First-principles data

crystal; case; functional; remark; vacuum work function [eV]
TiF3; sheet, +1% biaxial strain in its plane; WC; -; 4.71
Mo2Se2TeS; two-dimensional (2D) nanosheet, both in-plane lattice constants changed by +0.75%; r2SCAN meta-GGA; -; 5.21
MoVS4; two-dimensional (2D) nanosheet, uniaxial ΔL/L_0 = +1.6% along the in-plane direction orthogonal to a shortest lattice vector; PW91; -; 5.94
SnTiS2Se2; two-dimensional (2D) nanosheet, at the lattice parameters of SnGeS2Se2; DFT-LDA; doubtful; 6.18
WReS2Se2; two-dimensional (2D) nanosheet; DFT-LDA; doubtful; 4.79
MoReS4; sheet; DFT (PBEsol); -; 4.50
Sb2TaNbS8; sheet; DFT (PBEsol); -; 5.62
PbTiSe3; two-dimensional (2D) nanosheet; HSEsol; doubtful: this k-mesh is coarse for a metal; 5.92